BePdS₂ (P4₂/mmc, No. 131), temperature: 300, bands: hse06, carriers: holes, doping: 19
functional: r²SCAN's bands fitted to HSE06's (with spin-orbit coupling)
input bandgap (HSE06+SOC): 1.70 eV

CuBe₂BS₄ (I4̄, No. 82), temperature: 600, bands: hse06, carriers: holes, doping: 19
functional: r²SCAN's bands fitted to HSE06's (with spin-orbit coupling)
input bandgap (HSE06+SOC): 3.04 eV